DFT results

single Ru atom adsorbed on Mo(110); transition-state theory on r2SCAN+rVV10 (remark: this method missed its lab check on barriers); hopping rate per path in the easiest direction at 25 °C: 1.1 s⁻¹; hopping rate per path in the easiest direction at 100 °C: 320 s⁻¹; hopping rate per path in the easiest direction at 250 °C: 200000 s⁻¹; hopping rate per path in the easiest direction at 400 °C: 7.3e+06 s⁻¹
one adsorbed W atom on the bare (110) surface of RuAl; transition-state theory on RPBE with rev-vdW-DF2's prefactor (remark: the same calculation in r2SCAN+rVV10 missed its lab check on barriers); hopping rate per path in the easiest direction at 25 °C: 6.1e-15 s⁻¹; hopping rate per path in the easiest direction at 100 °C: 1.4e-09 s⁻¹; hopping rate per path in the easiest direction at 250 °C: 0.0017 s⁻¹; hopping rate per path in the easiest direction at 400 °C: 4.2 s⁻¹
Cu/Rh(111) (single adatom, 3% biaxial compression); transition-state theory on RPBE with PBEsol's prefactor (remark: not checked against measurements; only a scale, as the barrier is under 3 kT); hopping rate per path in the easiest direction at 100 °C: 1.1e+11 s⁻¹; hopping rate per path in the easiest direction at 250 °C: 2.6e+11 s⁻¹; hopping rate per path in the easiest direction at 400 °C: 4e+11 s⁻¹
isolated Cu adatom on Ru(0001) whose top layer contains In at a fraction of 1/4; transition-state theory on RPBE with PBEsol's prefactor (remark: not checked against measurements; the added element's arrangement is assumed); hopping rate per path in the easiest direction at 25 °C: 2000 s⁻¹; hopping rate per path in the easiest direction at 100 °C: 130000 s⁻¹; hopping rate per path in the easiest direction at 250 °C: 1.6e+07 s⁻¹; hopping rate per path in the easiest direction at 400 °C: 2.2e+08 s⁻¹